Task: estimate the PBE0-D3(BJ)//ωB97X-D3(BJ) result for the gas-phase dissociation BH(NMe2)2 → BH(NMe2) + NMe2 (remark: not checked against measurements).
Answer: bond cleavage energy at 0 K 4.63 eV

Q: What does CCSD(T)//ωB97X-D3(BJ) give for the gas-phase dissociation ZrEtCl → ZrEt + Cl (remark: not checked against measurements; a ground state's spin is unsure)?
A: The bond cleavage energy at 0 K is 5.17 eV.

Q: What does CCSD(T)//ωB97X-D3(BJ) give for the gas-phase dissociation n-C5H12 → CH3CHCH2CH2CH3 + H (parent molecule: pentane) (remark: not checked against measurements)?
A: The bond cleavage energy at 0 K is 4.19 eV.

Task: estimate the CCSD(T)//ωB97X-D3(BJ) result for homolytic cleavage of the Si–S bond in gaseous SiS (remark: not checked against measurements).
Answer: bond cleavage energy at 0 K 6.21 eV